{"compound": "PtLi3NaO4", "space_group": "P1", "system": "Cm ordering, 54% unlike pairs", "method": "MACE-MPA-0 (machine-learned potential)", "ΔE relative to the Cm ordered structure (58% unlike pairs) [meV atom⁻¹]": 52.95}